1. NbFeSi2 [Pbam]: DFT-r2SCAN ΔEf -0.48 eV/atom
2. Y8Cu7MgO20 [P1]: r2SCAN+U ΔEf -2.65 eV/atom
3. BaZnSbF [P4/nmm]: DFT-r2SCAN ΔEf -2.01 eV/atom
4. Pd12Cu6Au [R-3]: DFT-r2SCAN ΔEf -0.07 eV/atom
5. BaC8 [Fddd]: DFT-r2SCAN ΔEf -0.11 eV/atom
6. Ca2MnWO6 [R3]: r2SCAN+U ΔEf -2.76 eV/atom
7. V6GeSb [Pm-3]: DFT-r2SCAN ΔEf -0.32 eV/atom
8. CsTlTiSe3 [C2/m]: r2SCAN+rVV10 ΔEf -1.18 eV/atom